Crystal & System & Functional & Remark & ¹⁷O QCC (C_Q) [MHz] \\
\hline
amorphous 1:3:2 indium-gallium-zinc oxide & O atom (bonded to 2 In and 1 Zn at 1.96 to 2.12 Å), quenched sample no. 7, free of defects & LAK on r2SCAN geometries & such values missed their lab check; a learned potential made the glass & 5.74 \\